Calculated properties

amorphous-phase In2O3, O atom (bonded to 4 In at 2.06 to 2.57 Å), defect-free, quenched sample 3
functional: r2SCAN with semicore states
remark: such values missed their lab check; a learned potential made the glass
¹⁷O NMR quadrupolar coupling parameter C_Q: 3.31 MHz

Nb in the Σ5 (001) twist grain boundary of BCC Mo, one solute atom per 0.99 nm²
functional: PBEsol
remark: only its sign in r2SCAN was checked against measurements
free-surface minus interface segregation energy per solute atom (Rice-Wang, negative = embrittling), with the most stable site on either fracture surface: -0.06 eV